First-principles data

DD-PBE0 on HSE06 geometries predicts that the Mg–vacancy complex (Mg_{Zn}–V_{Zn}) in wurtzite ZnO (charge +1, spin 3/2, about Cs symmetry, nucleus: Zn with 4 O at 1.94 to 2.01 Å, 3.97 Å from the atom with the most spin, mean of 2 alike) has a ⁶⁷Zn electric quadrupole coupling e²qQ/h of 17.6 MHz and a net spin within the atom's Voronoi cell of 0.006 electrons.
r2SCAN on HSE06 geometries gives a Se-for-O substitution (Se_{O}) in monoclinic InGaZnO4 (indium gallium zinc oxide) (P2/m, No. 10) (Ga and Zn ordered in rows, charge +3, spin 1/2, on the O site with 1 Ga and 3 In at a mean 2.15 Å, about C1 symmetry, nucleus: Zn with 4 O at 1.94 to 2.15 Å, 2.92 Å from the atom with the most spin) (remark: this charge is never the stable one) a ⁶⁷Zn electric quadrupole coupling e²qQ/h of 33.3 MHz and a net spin within the atom's Voronoi cell of 0.001 electrons.
PBEsol on HSE06 geometries gives the Sn–Zn complex (Sn_{Si}–Zn_{Si}) in diamond cubic Si (charge -1, spin 1/2, about C3v symmetry, nucleus: Zn with 3 Si at 2.33 to 2.34 Å and 1 Sn at 2.66 Å, part of the defect, 2.66 Å from the atom with the most spin) a ⁶⁷Zn electric quadrupole coupling e²qQ/h of 38.4 MHz and a net spin within the atom's Voronoi cell of 0.122 electrons.